Computed values

According to HLE17, MgHg3SeSTe2 [Pm] has a direction-averaged hole mass mh (harmonic mean) of 0.139 m_e.
According to rev-vdW-DF2, Y2Au2Zn [Cmmm] has an atomic volume of 22.2 Å3/atom.
At the r²SCAN+SOC level, ZrB [Cmcm] shows a N(E) within ~0.4 eV of EF of 0.617 states/eV per atom.
According to GGA-PBEsol, Sr2PtZn [R3m] has a formation energy from the elements of -0.56 eV/atom.
According to mBJ, smithsonite (ZnCO3) (-3% biaxial (11-20) strain at constant perpendicular cell length) has a computed bandgap energy of 6.00 eV.
At the PET-OMAD-S (machine-learned potential) level, Li4SrBi2 [R-3m] shows an incompressibility of 26 GPa.
According to r²SCAN, Ta6WPt [I4/mmm] has an atomic volume of 17.3 Å3/atom.
At the PET-OMAD-S+D3(BJ) (machine-learned potential) level, BeZnTe2 [P3m1] shows a lowest optical phonon frequency at Γ (imaginary shown as negative) of 51.97 cm-1.
At the HSE level, TaGaP [P4/nmm] shows a formation energy from the elements of -0.53 eV/atom.
At the HSE level, Y3Fe2Cd [P4/mmm] (remark: doubtful) shows a lowest optical phonon frequency at Γ (imaginary shown as negative) of 72.62 cm-1.
At the HSE level, Y5In [P4/mmm] (remark: without LO-TO splitting) shows a top zone-centre optical mode of 142 cm-1.
According to PET-OMat-S (machine-learned potential), Ba2LiAuAs2 [P-6m2] (biaxially strained by +2% in the (10-10) plane) (remark: without LO-TO splitting) has a top zone-centre optical mode of 330 cm-1.